DFT-r2SCAN run on a-InGaZnO4 obtained at a quenching rate of 3 K ps⁻¹, Ga atom (bonded to 4 O; 2.98 Å from the defect) at interstitial H (charge +1; as a hydroxyl; nearest metals Zn at 2.4 Å, In at 2.7 Å, Zn at 2.9 Å, Ga at 3.0 Å and Zn at 3.0 Å) (remark: such values missed their lab check; a learned potential made the glass; includes a lasting rearrangement of the glass) finished: ⁷¹Ga NMR quadrupolar coupling parameter C_Q = -23.2 MHz, quadrupolar asymmetry parameter η_Q = 0.86
PBEsol (partly with r2SCAN force constants) + T-matrix and Boltzmann transport run on 4H-SiC [P63mc], Pd on Si's site, 4H polytype, hexagonal (h) Si site, charge -1, 3 unpaired electrons, no free-carrier scattering, 1e20 defects/cm³, averaged over directions (remark: the same calculation in r2SCAN missed its lab check on dopants that give free carriers; the defect's scattering is probably a little low; leaves out scattering by the defect's spin or reorientation; from a small supercell, whose images affect the defect strongly) finished: lattice thermal conductivity κ_L at 300 K including only the force-constant perturbation of the defect = 253 W/m-K
r2SCAN+rVV10 run on Pca2₁ ZrO2 with 3.12% Y on cation sites and 1.56% F on anion sites, stress-free, one quasi-random Zr31YO63F cell finished: crystal volume per cation-sublattice site = 34.09 Å³, mean polar displacement of the anions from their fluorite sites = 0.286 Å
HISS run on silicon vacancy near the interface between SiO2 and Si(001) in model 3, 0.6 Å into the Si from interface 2, at a site bonded to 2 O + 2 Si (remark: one site in one model; includes a wider rearrangement of the stack; not converged with the cell's size; the same calculation in HSE06 missed its lab check) finished: effective U for charge state +1 = 1.39 eV, effective U for charge state 0 = 1.74 eV, effective U for charge state -1 = -0.75 eV
DFT-PBEsol run on polar orthorhombic (Pca21) ZrO2 with Ta on 6.25% of the cation sites and N on 3.12% of the anion sites, stress-free, one quasi-random Zr30Ta2O62N2 cell finished: one third of the trace of the static dielectric tensor at fixed strain = 27.1, static dielectric constant along the long a axis at fixed strain = 22.9, ε_22(0), electronic plus ionic, at fixed strain = 29.5, clamped static relative permittivity along the polar axis c = 28.9
r2SCAN-D4//PBE0-D3(BJ) run on the gas-phase reaction TeH(NCO) → Te + HNCO (remark: not checked against measurements; the products need a change of spin) finished: one-step enthalpic barrier at 298 K = 155.9 kJ mol⁻¹
ωB97M-V//ωB97X-D3(BJ) run on the gas-phase dissociative ionization e⁻ + SbO2 → SbO + O⁺ + 2 e⁻ (remark: not checked against measurements) finished: 0 K thermochemical threshold energy = 16.81 eV
DFT-r2SCAN run on amorphous indium-gallium oxide (1:5 In:Ga), Ga atom (bonded to 5 O at 1.81 to 2.30 Å), defect-free, quenched sample 1 (remark: such values missed their lab check; a learned potential made the glass) finished: ⁷¹Ga NMR quadrupolar coupling parameter C_Q = -26.8 MHz, quadrupolar asymmetry parameter η_Q = 0.28
r2SCAN+rVV10 run on wurtzite ZnO with Ca on 33.3% of the cation sites, stress-free, one quasi-random Zn32Ca16O48 cell finished: crystal volume per cation-sublattice site = 26.37 Å³, c/a lattice parameter ratio = 1.514, mean wurtzite u value = 0.4010
ωB97X-D3(BJ) run on gaseous SnCl3(NHMe)⁻, doublet, anion of: trichloro(methylamido)tin finished: widest Cl–Sn–N angle = 102 degrees
HSE06 (relaxed in HSE06) run on substitutional nitrogen impurity (N_O) in amorphous In-Ga-Zn-O of composition In:Ga:Zn = 1:1:2, at an O site originally bonded to In at 2.04 Å, Zn at 2.07 Å, Zn at 2.10 Å, In at 2.17 Å, Fermi level at the conduction band minimum, against ½N2 and ½O2 (remark: a learned potential made the glass; not checked against measurements, and a related check on crystals missed; one site in one model) finished: formation energy of the defect in the +1 charge state = 5.23 eV, formation energy of the defect in the 0 charge state = 4.60 eV, formation energy of the defect in the -1 charge state = 3.56 eV
ωB97M-V with measured sublimation enthalpies and rev-vdW-DF2's formation energy of the solid run on reaction Ti(N(CH3)2)4(g) + 3/2 [AlCl3]2(g) + 5/2 H2(g) → Al3Ti(s) + 4 CH3NCH2(g) + 9 HCl(g) (remark: this method missed its lab check) finished: Δ_rH(298 K) = 15.24 eV
transition-state theory on HSE06-D3(BJ)//r2SCAN+rVV10 run on Si(100)-(2×1), with one H on each dimer atom, reaction Ge2H6 → GeH2(GeH3)* + H* (opening one of the surface's Si-Si bonds), 1.18 nm² cell, gas at 10 Pa (remark: r2SCAN+rVV10 missed its lab check on sticking probabilities) finished: log10 of the net rate per site in s⁻¹ at 150 °C, ignoring competing reactions = -19.5, log10 of the net rate per site in s⁻¹ at 250 °C, ignoring competing reactions = -15.6, log10 of the net rate per site in s⁻¹ at 350 °C, ignoring competing reactions = -12.9, log10 of the net rate per site in s⁻¹ at 450 °C, ignoring competing reactions = -10.9
DFT-r2SCAN run on amorphous indium-zinc oxide (1:3 In:Zn), In atom (with a share of the trapped electrons; neighbours O at 2.11, 2.21, 2.30 and 2.38 Å; nearest metal Zn at 2.86 Å; 1.42 Å from the defect) at an O vacancy holding one H (charge -1; as H on metal; the missing O was bonded to 1 In and 3 Zn; nearest metals In at 1.4 Å, Zn at 1.8 Å, Zn at 2.1 Å, Zn at 2.7 Å and Zn at 3.3 Å) (remark: such values missed their lab check, which had only other elements; a learned potential made the glass; it may ionize in a larger cell; metals trap two of the electrons, and in HSE06 such forms are almost never as stable as charge +1) finished: ¹¹⁵In nuclear quadrupole coupling constant (C_Q) = 161 MHz, quadrupolar asymmetry parameter η_Q = 0.38
rev-vdW-DF2//r2SCAN+rVV10 run on amorphous HfO2 surface with an F coverage of 6.7 nm⁻², etch step *HfF4 + *O + HF(g) + HF(g) → *HfF4-F + *O-H + HF(g) (HF splitting its H-F bond over HfF4 and O, with a second HF as the proton's relay), at a site where one Hf atom starts bonded to O at 1.96, O at 2.03, O at 2.03, F at 2.16, F at 2.18, F at 2.25, F at 2.43 Å, 1.19 nm² cell (remark: not checked against measurements; one patch of a glass that a learned potential made; one site of one small amorphous model; other bonds change too; the product isn't quite the equation's; the surface is metastable, as it has a lower form) finished: energy of the separated products relative to the separated reactants = -1.08 eV, ΔE from separated reactants to adsorbed products, prior to desorption = -1.48 eV, desorption energy of the product molecule = 0.40 eV
PBE0-D3(BJ)//ωB97X-D3(BJ) run on the gas-phase dissociative ionization e⁻ + SnMe3(Me-amd) → SnMe2(Me-amd)⁺ + CH3 + 2 e⁻, Me-amd: N,N'-dimethylacetamidinato (remark: not checked against measurements) finished: 0 K thermochemical threshold energy = 7.55 eV